r2SCAN gives Mg3In2Se6 (R3) a formation energy of -1.1 eV per atom.